Calculated properties

formula	method	remark	log₁₀ of the valence-band hole concentration in cm⁻³	acceptor energy level [eV]	log₁₀ of the concentration of compensating charges in cm⁻³	supersaturation in energy terms [eV]
4H-SiC crystal grown in hydrogen (10^−1 bar, 1800 °C, anion share 1) with Al incorporated at 10^19.95 cm⁻³	VASP (PBEsol with hybrid band edges)	hydrogen from H2 or its compound with the anion, whichever gives it the lower chemical potential	17.48	0.354	17.58	0.0930